Relaxed structures from a DFT study of TaN (P-62m); ε-phase structure, in tension along [0001]

They can include metastable forms, forms that only their symmetry keeps from distorting, and reference structures, such as a clean host or a free molecule. Many lattices were held, and may come from another functional.

The crystal (TaN), relaxed in r2SCAN with its tensile strain held at 1% and its other strains free:
{"group": "P-62m", "cell": {"a": 5.19, "c": 2.938}, "sites": [["N", "3f", 0, 0.3927, 0], ["Ta", "1a", 0, 0, 0], ["Ta", "2d", "1/3", "2/3", 0.5]]}

The crystal (TaN), relaxed in r2SCAN with its tensile strain held at 2.5% and its other strains free:
{"group": "P-62m", "cell": {"a": 5.174, "c": 2.982}, "sites": [["N", "3f", 0, 0.393, 0], ["Ta", "1a", 0, 0, 0], ["Ta", "2d", "1/3", "2/3", 0.5]]}

The crystal (TaN), relaxed in r2SCAN with its tensile strain held at 5% and its other strains free:
{"group": "P-62m", "cell": {"a": 5.148, "c": 3.055}, "sites": [["N", "3f", 0, 0.3934, 0], ["Ta", "1a", 0, 0, 0], ["Ta", "2d", "1/3", "2/3", 0.5]]}

The crystal (TaN), relaxed in r2SCAN with its tensile strain held at 7.5% and its other strains free:
{"group": "P-62m", "cell": {"a": 5.124, "c": 3.127}, "sites": [["N", "3f", 0, 0.3936, 0], ["Ta", "1a", 0, 0, 0], ["Ta", "2d", "1/3", "2/3", 0.5]]}

The crystal (TaN), relaxed in r2SCAN with its tensile strain held at 10% and its other strains free:
{"group": "P-62m", "cell": {"a": 5.096, "c": 3.2}, "sites": [["N", "3f", 0, 0.394, 0], ["Ta", "1a", 0, 0, 0], ["Ta", "2d", "1/3", "2/3", 0.5]]}

The crystal (TaN), relaxed in r2SCAN with its tensile strain held at 12.5% and its other strains free:
{"group": "P-62m", "cell": {"a": 5.076, "c": 3.273}, "sites": [["N", "3f", 0, 0.3938, 0], ["Ta", "1a", 0, 0, 0], ["Ta", "2d", "1/3", "2/3", 0.5]]}

The crystal (TaN), relaxed in r2SCAN with its tensile strain held at 15% and its other strains free:
{"group": "P-62m", "cell": {"a": 5.051, "c": 3.346}, "sites": [["N", "3f", 0, 0.394, 0], ["Ta", "1a", 0, 0, 0], ["Ta", "2d", "1/3", "2/3", 0.5]]}

The crystal (TaN), relaxed in r2SCAN with its tensile strain held at 17.5% and its other strains free:
{"group": "P-62m", "cell": {"a": 5.035, "c": 3.418}, "sites": [["N", "3f", 0, 0.3937, 0], ["Ta", "1a", 0, 0, 0], ["Ta", "2d", "1/3", "2/3", 0.5]]}

The crystal (TaN), relaxed in r2SCAN with its tensile strain held at 20% and its other strains free:
{"group": "P-62m", "cell": {"a": 5.022, "c": 3.491}, "sites": [["N", "3f", 0, 0.3931, 0], ["Ta", "1a", 0, 0, 0], ["Ta", "2d", "1/3", "2/3", 0.5]]}

The crystal (TaN), relaxed in r2SCAN with its tensile strain held at 22.5% and its other strains free:
{"group": "P-62m", "cell": {"a": 5.012, "c": 3.564}, "sites": [["N", "3f", 0, 0.3926, 0], ["Ta", "1a", 0, 0, 0], ["Ta", "2d", "1/3", "2/3", 0.5]]}

The crystal (TaN), relaxed in r2SCAN with its tensile strain held at 25% and its other strains free:
{"group": "P-62m", "cell": {"a": 5.002, "c": 3.636}, "sites": [["N", "3f", 0, 0.392, 0], ["Ta", "1a", 0, 0, 0], ["Ta", "2d", "1/3", "2/3", 0.5]]}

The crystal (TaN), relaxed in r2SCAN with its tensile strain held at 27.5% and its other strains free:
{"group": "P-62m", "cell": {"a": 4.996, "c": 3.709}, "sites": [["N", "3f", 0, 0.3918, 0], ["Ta", "1a", 0, 0, 0], ["Ta", "2d", "1/3", "2/3", 0.5]]}

The crystal (TaN), relaxed in r2SCAN with its tensile strain held at 30% and its other strains free:
{"group": "P-62m", "cell": {"a": 4.988, "c": 3.782}, "sites": [["N", "3f", 0, 0.3906, 0], ["Ta", "1a", 0, 0, 0], ["Ta", "2d", "1/3", "2/3", 0.5]]}

The crystal (TaN), relaxed in r2SCAN with its tensile strain held at 35% and its other strains free:
{"group": "P-62m", "cell": {"a": 4.968, "c": 3.927}, "sites": [["N", "3f", 0, 0.3911, 0], ["Ta", "1a", 0, 0, 0], ["Ta", "2d", "1/3", "2/3", 0.5]]}

The crystal (TaN), relaxed in r2SCAN with its tensile strain held at 37.5% and its other strains free:
{"group": "P-62m", "cell": {"a": 4.954, "c": 4.0}, "sites": [["N", "3f", 0, 0.3917, 0], ["Ta", "1a", 0, 0, 0], ["Ta", "2d", "1/3", "2/3", 0.5]]}

The crystal (TaN), relaxed in r2SCAN with its tensile strain held at 40% and its other strains free:
{"group": "P-62m", "cell": {"a": 4.937, "c": 4.073}, "sites": [["N", "3f", 0, 0.3926, 0], ["Ta", "1a", 0, 0, 0], ["Ta", "2d", "1/3", "2/3", 0.5]]}

The crystal (TaN), relaxed in r2SCAN with its tensile strain held at 32.5% and its other strains free:
{"group": "P-62m", "cell": {"a": 4.981, "c": 3.855}, "sites": [["N", "3f", 0, 0.3908, 0], ["Ta", "1a", 0, 0, 0], ["Ta", "2d", "1/3", "2/3", 0.5]]}

The crystal (TaN), relaxed in PBEsol with its tensile strain held at 1% and its other strains free:
{"group": "P-62m", "cell": {"a": 5.17, "c": 2.925}, "sites": [["N", "3f", 0, 0.3937, 0], ["Ta", "1a", 0, 0, 0], ["Ta", "2d", "1/3", "2/3", 0.5]]}

The crystal (TaN), relaxed in PBEsol with its tensile strain held at 2.5% and its other strains free:
{"group": "P-62m", "cell": {"a": 5.152, "c": 2.968}, "sites": [["N", "3f", 0, 0.3944, 0], ["Ta", "1a", 0, 0, 0], ["Ta", "2d", "1/3", "2/3", 0.5]]}

The crystal (TaN), relaxed in PBEsol with its tensile strain held at 5% and its other strains free:
{"group": "P-62m", "cell": {"a": 5.126, "c": 3.041}, "sites": [["N", "3f", 0, 0.3949, 0], ["Ta", "1a", 0, 0, 0], ["Ta", "2d", "1/3", "2/3", 0.5]]}

The crystal (TaN), relaxed in PBEsol with its tensile strain held at 7.5% and its other strains free:
{"group": "P-62m", "cell": {"a": 5.099, "c": 3.113}, "sites": [["N", "3f", 0, 0.3956, 0], ["Ta", "1a", 0, 0, 0], ["Ta", "2d", "1/3", "2/3", 0.5]]}

The crystal (TaN), relaxed in PBEsol with its tensile strain held at 10% and its other strains free:
{"group": "P-62m", "cell": {"a": 5.07, "c": 3.186}, "sites": [["N", "3f", 0, 0.3962, 0], ["Ta", "1a", 0, 0, 0], ["Ta", "2d", "1/3", "2/3", 0.5]]}

The crystal (TaN), relaxed in PBEsol with its tensile strain held at 12.5% and its other strains free:
{"group": "P-62m", "cell": {"a": 5.047, "c": 3.258}, "sites": [["N", "3f", 0, 0.3965, 0], ["Ta", "1a", 0, 0, 0], ["Ta", "2d", "1/3", "2/3", 0.5]]}

The crystal (TaN), relaxed in PBEsol with its tensile strain held at 15% and its other strains free:
{"group": "P-62m", "cell": {"a": 5.022, "c": 3.33}, "sites": [["N", "3f", 0, 0.397, 0], ["Ta", "1a", 0, 0, 0], ["Ta", "2d", "1/3", "2/3", 0.5]]}

The crystal (TaN), relaxed in PBEsol with its tensile strain held at 17.5% and its other strains free:
{"group": "P-62m", "cell": {"a": 5.0, "c": 3.403}, "sites": [["N", "3f", 0, 0.3972, 0], ["Ta", "1a", 0, 0, 0], ["Ta", "2d", "1/3", "2/3", 0.5]]}

The crystal (TaN), relaxed in PBEsol with its tensile strain held at 20% and its other strains free:
{"group": "P-62m", "cell": {"a": 4.985, "c": 3.475}, "sites": [["N", "3f", 0, 0.3972, 0], ["Ta", "1a", 0, 0, 0], ["Ta", "2d", "1/3", "2/3", 0.5]]}

The crystal (TaN), relaxed in PBEsol with its tensile strain held at 22.5% and its other strains free:
{"group": "P-62m", "cell": {"a": 4.973, "c": 3.548}, "sites": [["N", "3f", 0, 0.3968, 0], ["Ta", "1a", 0, 0, 0], ["Ta", "2d", "1/3", "2/3", 0.5]]}

The crystal (TaN), relaxed in PBEsol with its tensile strain held at 25% and its other strains free:
{"group": "P-62m", "cell": {"a": 4.962, "c": 3.62}, "sites": [["N", "3f", 0, 0.3967, 0], ["Ta", "1a", 0, 0, 0], ["Ta", "2d", "1/3", "2/3", 0.5]]}

The crystal (TaN), relaxed in PBEsol with its tensile strain held at 27.5% and its other strains free:
{"group": "P-62m", "cell": {"a": 4.952, "c": 3.693}, "sites": [["N", "3f", 0, 0.3964, 0], ["Ta", "1a", 0, 0, 0], ["Ta", "2d", "1/3", "2/3", 0.5]]}

The crystal (TaN), relaxed in PBEsol with its tensile strain held at 30% and its other strains free:
{"group": "P-62m", "cell": {"a": 4.945, "c": 3.765}, "sites": [["N", "3f", 0, 0.3962, 0], ["Ta", "1a", 0, 0, 0], ["Ta", "2d", "1/3", "2/3", 0.5]]}

The crystal (TaN), relaxed in PBEsol with its tensile strain held at 35% and its other strains free:
{"group": "P-62m", "cell": {"a": 4.909, "c": 3.91}, "sites": [["N", "3f", 0, 0.398, 0], ["Ta", "1a", 0, 0, 0], ["Ta", "2d", "1/3", "2/3", 0.5]]}

The crystal (TaN), relaxed in PBEsol with its tensile strain held at 37.5% and its other strains free:
{"group": "P-62m", "cell": {"a": 4.887, "c": 3.982}, "sites": [["N", "3f", 0, 0.3992, 0], ["Ta", "1a", 0, 0, 0], ["Ta", "2d", "1/3", "2/3", 0.5]]}

The crystal (TaN), relaxed in PBEsol with its tensile strain held at 40% and its other strains free:
{"group": "P-62m", "cell": {"a": 4.872, "c": 4.055}, "sites": [["N", "3f", 0, 0.4011, 0], ["Ta", "1a", 0, 0, 0], ["Ta", "2d", "1/3", "2/3", 0.5]]}

The crystal (TaN), relaxed in PBEsol with its tensile strain held at 32.5% and its other strains free:
{"group": "P-62m", "cell": {"a": 4.924, "c": 3.837}, "sites": [["N", "3f", 0, 0.3973, 0], ["Ta", "1a", 0, 0, 0], ["Ta", "2d", "1/3", "2/3", 0.5]]}

The crystal (TaN), relaxed in RPBE with its tensile strain held at 1% and its other strains free:
{"group": "P-62m", "cell": {"a": 5.241, "c": 2.966}, "sites": [["N", "3f", 0, 0.3923, 0], ["Ta", "1a", 0, 0, 0], ["Ta", "2d", "1/3", "2/3", 0.5]]}

The crystal (TaN), relaxed in RPBE with its tensile strain held at 2.5% and its other strains free:
{"group": "P-62m", "cell": {"a": 5.225, "c": 3.01}, "sites": [["N", "3f", 0, 0.3927, 0], ["Ta", "1a", 0, 0, 0], ["Ta", "2d", "1/3", "2/3", 0.5]]}

The crystal (TaN), relaxed in RPBE with its tensile strain held at 5% and its other strains free:
{"group": "P-62m", "cell": {"a": 5.2, "c": 3.083}, "sites": [["N", "3f", 0, 0.393, 0], ["Ta", "1a", 0, 0, 0], ["Ta", "2d", "1/3", "2/3", 0.5]]}

The crystal (TaN), relaxed in RPBE with its tensile strain held at 7.5% and its other strains free:
{"group": "P-62m", "cell": {"a": 5.174, "c": 3.157}, "sites": [["N", "3f", 0, 0.3933, 0], ["Ta", "1a", 0, 0, 0], ["Ta", "2d", "1/3", "2/3", 0.5]]}

The crystal (TaN), relaxed in RPBE with its tensile strain held at 10% and its other strains free:
{"group": "P-62m", "cell": {"a": 5.148, "c": 3.23}, "sites": [["N", "3f", 0, 0.3937, 0], ["Ta", "1a", 0, 0, 0], ["Ta", "2d", "1/3", "2/3", 0.5]]}

The crystal (TaN), relaxed in RPBE with its tensile strain held at 12.5% and its other strains free:
{"group": "P-62m", "cell": {"a": 5.126, "c": 3.303}, "sites": [["N", "3f", 0, 0.3936, 0], ["Ta", "1a", 0, 0, 0], ["Ta", "2d", "1/3", "2/3", 0.5]]}

The crystal (TaN), relaxed in RPBE with its tensile strain held at 15% and its other strains free:
{"group": "P-62m", "cell": {"a": 5.104, "c": 3.377}, "sites": [["N", "3f", 0, 0.3937, 0], ["Ta", "1a", 0, 0, 0], ["Ta", "2d", "1/3", "2/3", 0.5]]}

The crystal (TaN), relaxed in RPBE with its tensile strain held at 17.5% and its other strains free:
{"group": "P-62m", "cell": {"a": 5.084, "c": 3.45}, "sites": [["N", "3f", 0, 0.3936, 0], ["Ta", "1a", 0, 0, 0], ["Ta", "2d", "1/3", "2/3", 0.5]]}

The crystal (TaN), relaxed in RPBE with its tensile strain held at 20% and its other strains free:
{"group": "P-62m", "cell": {"a": 5.072, "c": 3.524}, "sites": [["N", "3f", 0, 0.3931, 0], ["Ta", "1a", 0, 0, 0], ["Ta", "2d", "1/3", "2/3", 0.5]]}

The crystal (TaN), relaxed in RPBE with its tensile strain held at 22.5% and its other strains free:
{"group": "P-62m", "cell": {"a": 5.062, "c": 3.597}, "sites": [["N", "3f", 0, 0.3925, 0], ["Ta", "1a", 0, 0, 0], ["Ta", "2d", "1/3", "2/3", 0.5]]}

The crystal (TaN), relaxed in RPBE with its tensile strain held at 25% and its other strains free:
{"group": "P-62m", "cell": {"a": 5.053, "c": 3.67}, "sites": [["N", "3f", 0, 0.3921, 0], ["Ta", "1a", 0, 0, 0], ["Ta", "2d", "1/3", "2/3", 0.5]]}

The crystal (TaN), relaxed in RPBE with its tensile strain held at 27.5% and its other strains free:
{"group": "P-62m", "cell": {"a": 5.045, "c": 3.744}, "sites": [["N", "3f", 0, 0.3915, 0], ["Ta", "1a", 0, 0, 0], ["Ta", "2d", "1/3", "2/3", 0.5]]}

The crystal (TaN), relaxed in RPBE with its tensile strain held at 30% and its other strains free:
{"group": "P-62m", "cell": {"a": 5.042, "c": 3.817}, "sites": [["N", "3f", 0, 0.391, 0], ["Ta", "1a", 0, 0, 0], ["Ta", "2d", "1/3", "2/3", 0.5]]}

The crystal (TaN), relaxed in RPBE with its tensile strain held at 35% and its other strains free:
{"group": "P-62m", "cell": {"a": 5.017, "c": 3.964}, "sites": [["N", "3f", 0, 0.3913, 0], ["Ta", "1a", 0, 0, 0], ["Ta", "2d", "1/3", "2/3", 0.5]]}

The crystal (TaN), relaxed in RPBE with its tensile strain held at 37.5% and its other strains free:
{"group": "P-62m", "cell": {"a": 4.998, "c": 4.037}, "sites": [["N", "3f", 0, 0.3924, 0], ["Ta", "1a", 0, 0, 0], ["Ta", "2d", "1/3", "2/3", 0.5]]}

The crystal (TaN), relaxed in RPBE with its tensile strain held at 40% and its other strains free:
{"group": "P-62m", "cell": {"a": 4.988, "c": 4.111}, "sites": [["N", "3f", 0, 0.393, 0], ["Ta", "1a", 0, 0, 0], ["Ta", "2d", "1/3", "2/3", 0.5]]}

The crystal (TaN), relaxed in RPBE with its tensile strain held at 32.5% and its other strains free:
{"group": "P-62m", "cell": {"a": 5.029, "c": 3.891}, "sites": [["N", "3f", 0, 0.3911, 0], ["Ta", "1a", 0, 0, 0], ["Ta", "2d", "1/3", "2/3", 0.5]]}
